DFT results

Within PBEsol ΔSCF on r2SCAN+rVV10 geometries, a surface Al atom (bonded to 3 O, and to F of the adsorbate; 0.2 Å below the adsorbate-free surface's top heavy atom) beside reacted WF6 (split into F5W (on Al and O) and F (on Al)) on Al₂O₃ (amorphous, bare surface) (surface concentration Γ = 0.90 nm⁻²) (remark: its lab check passed, but had no case like this; one small patch, and a learned potential made the glass; other products may be lower) is found to have an Al 2p3/2 binding energy shift relative to the substrate peak of 0.50 eV. An Al atom (in AlCl2; bonded to 2 Cl, and to 2 Pt of the surface) of the adsorbed product of the step AlCl3 → AlCl2* + Cl* on adsorbate-free Pt(111) (surface concentration Γ = 0.94 nm⁻²) was studied in PBEsol ΔSCF on r2SCAN+rVV10 geometries (remark: not checked against measurements; the program warned about the relaxation's electronic state; the product may have lower forms), where its E_B(Al 2p3/2) + Φ(adsorbate-free surface) − E_B(Al 2p3/2 of Al bonded to 3 Cl in gas-phase AlCl₃) equals -3.49 eV.